| Compound | Space group | Method | Result | measured |
|---|---|---|---|---|
| Sr2CaSnH2 | Cmcm | r2SCAN+rVV10 | electron effective mass me* along the c direction 0.13 m_0; electron effective mass along b 0.51 m_0; electron effective mass along the a axis 0.65 m_0 | - |
| K2HgSnSe4 | I-42m | HSE06 hybrid DFT | theoretical direct band gap 2.48 eV; theoretical band gap with SOC 2.34 eV; theoretical SOC-corrected minimum direct gap 2.34 eV | K2HgSnSe4 (tetragonal): band gap 2.01 eV |